Computed values

monoclinic Mo<sub>4</sub>SSe<sub>7</sub> (Pm, No. 6) by CHGNet 0.3.0+D3(BJ) (machine-learned potential) → mean atomic volume 19.5 Å³ per atom
tetragonal strontium titanium zirconium oxide (Sr<sub>2</sub>TiZrO<sub>6</sub>) (P4/mmm, No. 123) by r²SCAN (remark: doubtful) → electron effective mass 0.73 m₀